| Compound | Space group | Functional | Result |
|---|---|---|---|
| GaCrO3 | R3c | HSE06 | HSE06 band gap reduction on ferromagnetic spin alignment 0.23 eV; HSE06 band gap in the ferromagnetic state 4.42 eV |
| Tl3FeF6 | Fm-3m | HSE06 | HSE06 band gap reduction on ferromagnetic spin alignment 0.22 eV; HSE06 band gap in the ferromagnetic state 3.29 eV |
| vanadium(III) bromide | C2/c | HSE06 | HSE06 band gap reduction on ferromagnetic spin alignment 0.31 eV; HSE06 band gap in the ferromagnetic state 2.22 eV |
| FeScO3 | R-3 | HSE06 | HSE06 band gap reduction on ferromagnetic spin alignment 0.17 eV; HSE06 band gap in the ferromagnetic state 3.34 eV |
| Ra2MnO4 | Fmm2 | HSE06 | HSE06 band gap reduction on ferromagnetic spin alignment 0.28 eV; HSE06 band gap in the ferromagnetic state 1.43 eV |
| MnBr2 | P-3m1 | HSE06 | HSE06 band gap reduction on ferromagnetic spin alignment 0.09 eV; HSE06 band gap in the ferromagnetic state 4.02 eV |
| Ba2MnScO5 | Pmc21 | HSE06 | HSE06 band gap reduction on ferromagnetic spin alignment 1.22 eV; HSE06 band gap in the ferromagnetic state 1.92 eV |
| FeAlSb2O8 | P2/m | HSE06 | HSE06 band gap reduction on ferromagnetic spin alignment 0.90 eV |
| FeGaAs2O8 | P2/m | HSE06 | HSE06 band gap reduction on ferromagnetic spin alignment 0.24 eV; HSE06 band gap in the ferromagnetic state 1.95 eV |
| KCrO2 | R-3m | HSE06 | HSE06 band gap reduction on ferromagnetic spin alignment 0.66 eV; HSE06 band gap in the ferromagnetic state 4.13 eV |
| K2MnCl2F4 | I4/mmm | HSE06 | HSE06 band gap reduction on ferromagnetic spin alignment 0.22 eV; HSE06 band gap in the ferromagnetic state 3.17 eV |
| GaV3O6 | P1 | HSE06 | HSE06 band gap reduction on ferromagnetic spin alignment 0.35 eV; HSE06 band gap in the ferromagnetic state 2.09 eV |